Computed values

Ga3B5N6P2 in P3m1
functional: LDA
remark: doubtful: it includes the strain energy of another functional's geometry
E_f: 0.17 eV per atom

K4PbCTe in R3m
functional: HSE06@PBE
calculated lowest direct bandgap: 1.659 eV